Calculated properties

Crystal & Space group & System & Theory & Remark & Result & observed \\
\hline
Ti$_{6}$CN$_{5}$(131) & C2/m & - & DFT-r2SCAN & - & surface energy per unit area 1.57 J/m^2 & - \\
silicon dioxide (SiO$_{2}$) & Pm & (201) facet & DFT-r2SCAN & may be polar & surface energy per unit area 2.23 J/m^2 & SiO2 (phase not stated): mean surface energy 0.287 J/m² \\
LiLuTi$_{2}$O$_{6}$ & R3 & - & DFT-r2SCAN & - & magnetization M 0.00 μ_B/atom & - \\
Zn$_{2}$VO$_{4}$ & Imma & - & Boltzmann equation in r²SCAN+U & without scattering by spins & lattice thermal conductivity anisotropy κ$_{max}$/κ$_{min}$ at 300 K (r2SCAN+U) 1.5; smallest principal value of the r2SCAN+U lattice thermal conductivity tensor at 300 K 5.78 W/m·K; directionally averaged κ$_{L}$ at 300 K (BTE, r2SCAN+U) 6.84 W/m·K & - \\
In$_{4}$GaN$_{5}$ & P4$_{2}$/mnm & gap: HSE06, wavelength: 193, period: 100, width: 30, height: 170 & Meep, on r²SCAN+rVV10 with the gap of HSE06 & - & wire-grid extinction ratio (ER) at λ = 193 nm 50.7 dB; pass-axis transmittance of the wire grid at 193 nm 23 % & - \\
Zn2SnSeSCl4 & Pmm2 & - & r²SCAN+rVV10 & - & formation enthalpy -1.07 eV/atom & - \\
Co2NiPt & P42/mmc & (113) surface & DFT-r2SCAN & - & surface energy per unit area 2.24 J/m^2 & - \\
AgCuPa2N4 & P-6m2 & - & DFT-HSE06 & - & calculated direct gap E$_{g}$^dir 2.82 eV; calculated density 8.72 g/cc & - \\
Li$_{5}$Be$_{2}$Si$_{2}$(0001) & P$\bar{3}$m1 & - & DFT-r2SCAN & - & surface energy per unit area 0.56 J/m^2 & - \\
GeSe & R-3m & - & HSE06, on the structure from r²SCAN+D4 & - & high-frequency dielectric constant (HSE06) 14.08 & - \\
GaAsHI & P3m1 & - & DFT-HSE06 & - & calculated direct gap E$_{g}$^dir 1.06 eV; calculated E$_{g}$^SOC 0.73 eV & - \\
ScNiAl2 & P4/mmm & - & DFT-r2SCAN & the magnetic order is undecided & largest site-resolved magnetic moment 0.26 Bohr magnetons; magnetisation μ$_{0M}$ 0.07 T; modulus of the electron spin polarization P(E$_{F}$) 27 %; energetic preference for ferromagnetism over the lowest-lying alternative ordering 0.5 meV per magnetic atom & - \\
LiZn$_{3}$AlO$_{8}$H$_{8}$Br$_{4}$Cl$_{2}$ & P1 & - & DFT-HSE06 & - & calculated energy band gap 2.70 eV & - \\
tungstic oxide (WO$_{3}$) & P6 & - & r²SCAN+U & - & calculated density 6.80 g/cc; E$_{compound}$ − E$_{competing}$ phases 6 meV per atom & WO3 (P21/c): density 7.16 g/cm³ \\
PrMoO3 & Pnma & - & r²SCAN+U & - & B$_{0}$ 182 GPa & - \\
Ag$_{4}$AsPSe$_{6}$(111) & Cm & - & DFT-r2SCAN & - & surface energy per unit area 0.21 J/m^2 & - \\
beta-iron tetraphosphide & C2/c & - & DFT-r2SCAN & - & lattice thermal conductivity along the a axis at 300 K from the Boltzmann transport equation with r2SCAN 57.96 W/m·K; BTE-calculated b-direction phonon thermal conductivity κ$_{ph}$ at 300 K in r2SCAN 47.53 W/m·K; r2SCAN BTE lattice thermal conductivity along c at 300 K 42.71 W/m·K; phonon MFP at 50% of cumulative κ$_{L}$ at 300 K from the Boltzmann transport equation with r2SCAN 119.3 nm; Tr(κ$_{L}$)/3 of the isotopically pure material at 300 K (BTE, r2SCAN functional) 49.80 W/m·K; 4-phonon to total scattering rate ratio for heat-carrying modes (phonon BTE, r2SCAN, 300 K) 2.9 % & - \\
TiTe2 & R3m & - & r²SCAN+rVV10 & - & calculated density 6.00 g/cc; atomisation energy per atom 4.00 eV/atom; D(E$_{F}$) 0.351 per eV per atom & TiTe2 (P-3m1): density 6.24 g/cm³, cohesive energy 3.84 eV per atom (heats of formation) \\
ScHfB4 & C2/m & (11-3) surface & DFT-PBEsol & - & work function Φ 4.08 eV & - \\
Lu$_{3}$GeSe$_{2}$ & Immm & - & r²SCAN+rVV10 & - & calculated density 9.23 g/cc; E$_{compound}$ − E$_{competing}$ phases -24 meV per atom; atomisation energy per atom 5.53 eV/atom; D(E$_{F}$) 0.24 per eV per atom & - \\
MgGa(BO$_{3}$)(CO$_{3}$) & R3 & - & r²SCAN+rVV10 & - & calculated density 3.95 g/cc; E$_{compound}$ − E$_{competing}$ phases 31 meV per atom; atomisation energy per atom 5.90 eV/atom & - \\
IrBe4Al & F-43m & - & r²SCAN+rVV10 & - & B$_{0}$ 194 GPa & - \\
GaSn$_{2}$VO$_{6}$ & R3 & - & DFT-r2SCAN & - & B$_{0}$ 151 GPa & - \\
AgCuGa2Te2Se2 & C2 & - & r²SCAN+rVV10 & - & B$_{0}$ 59 GPa & - \\
sodium cyanamide (Na$_{2}$CN$_{2}$) & R$\bar{3}$m & - & DFT-r2SCAN & - & atomic volume 15.5 Å³ per atom & - \\
rhenium triboride (ReB$_{3}$) & P6$_{3}$/mmc & (10$\bar{1}$1) facet & DFT-r2SCAN & - & work function Φ 5.35 eV & - \\
Fe2Ni3Pt3 & Im-3m & (110) surface & DFT-r2SCAN & - & surface energy per unit area 2.23 J/m^2 & - \\
cubic spinel zinc gallate(311) & - & - & DFT-r2SCAN & may be polar & surface energy per unit area 1.56 J/m^2 & - \\
HfTiTa$_{3}$Nb$_{3}$ & R$\bar{3}$m & - & DFT-r2SCAN & the magnetic order is undecided & magnetization M 0.09 μ_B/atom & - \\
LiAg$_{2}$SbSeS$_{3}$ & P2$_{1}$/c & - & DFT-r2SCAN & - & formation enthalpy -0.41 eV/atom & - \\
RuP$_{3}$(100) & Im$\bar{3}$ & - & DFT-r2SCAN & - & work function Φ 5.12 eV & - \\
Ba$_{7}$Mn$_{4}$O$_{15}$ & P2$_{1}$/c & - & r²SCAN+U & - & atomic volume 14.8 Å³ per atom & - \\